First-principles data

| compound | symmetry | system | theory | remark | result |
|---|---|---|---|---|---|
| AgCu4F8 | C2/m | - | r²SCAN | - | DOS within ~0.4 eV of E_F 0.368 states/eV per atom; spin polarization around the Fermi energy -100 %; maximum local spin moment 0.626 Bohr magnetons |
| GeSbTe3 | - | As incorporated on the Ge sublattice in a sheet, As doping level: 25% | GGA-PBEsol | doubtful | DOS within ~0.4 eV of E_F 0.432 states/eV per atom |